First-principles data

compound & symmetry & method & computed band gap [eV] \\
\hline
CrSbBi & C2/m, no. 12 & r2SCAN+rVV10 & 0.0 \\